Computed values

Compound	Space group	experiment	Theory	Result
rhombohedral CaZn(CO3)2	R32, #155	-	a fit to the RPA's screening (on r2SCAN's bands)	screening parameter μ 1.46 Å⁻¹
monoclinic AgTiF6	C2, #5	-	r2SCAN+U	volumetric mass density 3.77 g cm⁻³; decomposition energy (negative if stable) 59 meV/atom; electronic DOS g(EF) 0.05 per eV per atom
orthorhombic Cs2SrPbSn3	Pmn21, #31	-	r2SCAN meta-GGA	volumetric mass density 5.03 g cm⁻³; decomposition energy (negative if stable) 68 meV/atom; atomization energy per atom 2.68 eV per atom
orthorhombic CoRhGe2	Pmn21, #31	-	r2SCAN meta-GGA	volume per atom 14.2 Å3/atom
cubic LiGeCl3	P213, #198	-	r2SCAN+rVV10	volumetric mass density 2.66 g cm⁻³; decomposition energy (negative if stable) 72 meV/atom; atomization energy per atom 3.28 eV per atom
hexagonal Pd2MnGe	P63/mmc, #194	Pd2MnGe (L21, Fm-3m): saturation moment per atom = 0.8 μB (spontaneous magnetisation at 4.2 or 5 K)	r2SCAN meta-GGA	net magnetization 0.00 μB per atom
cubic Hf2RuIr	Fm-3m, #225	-	r2SCAN meta-GGA	ΔEf -0.90 eV per atom
tetragonal UPt2GaSi	P4/nmm, #129	-	r2SCAN meta-GGA	ΔEf -0.87 eV per atom